Calculated properties

Task: estimate the r2SCAN meta-GGA result for RbTlC2O6 (space group R-3).
Answer: calculated widest gap near the Fermi level 2.274 eV and calculated gap between filled and empty levels 2.274 eV

Q: What does DFT (PBEsol) give for the (110) surface of TiAg2Al (space group P4/mmm) (8.4 Å film)?
A: The magnetic moment is 0.31 μB/atom.